DFT results

We ran DFT-PBEsol on Ca3SiO in Pm-3m and found that its shear modulus G is 55 GPa and its Young modulus is 128 GPa.

When RuSi in Pnma is calculated with r²SCAN+rVV10, the shear modulus G is 117 GPa and the Young modulus is 303 GPa.

When TlNbO3 in P4mm is calculated with DFT-r2SCAN, the shear modulus G is 31.1 GPa and the Young modulus is 79.9 GPa.

When AlV2O6F·2H2O in C2/m is calculated with r²SCAN+rVV10, the shear modulus G is 39 GPa and the Young modulus is 84 GPa.

We ran DFT-r2SCAN on La7AcZr6N14 in R-3 and found that its shear modulus G is 101 GPa and its Young modulus is 252 GPa.

When TcIn26P26Se in F-43m is calculated with r²SCAN+rVV10, the shear modulus G is 31 GPa and the Young modulus is 81 GPa.

When Co2Se3 in Pbcn is calculated with r²SCAN+rVV10, the shear modulus G is 81 GPa and the Young modulus is 201 GPa.

When Mn2Fe6GeAs7 in Pm is calculated with DFT-r2SCAN, the shear modulus G is 67 GPa and the Young modulus is 158 GPa.